compound	space group	case	functional	result
wurtzite CdS	P63mc, #186	(11-20) face, 6.3 Å thick layer	GGA-PBE	E_surf 0.34 J/m^2
trigonal As5In6PbSr3	P31m, #157	near configuration	SevenNet-0 (machine-learned potential)	binding energy E_b of the defect pair (negative for attraction) 0.085 eV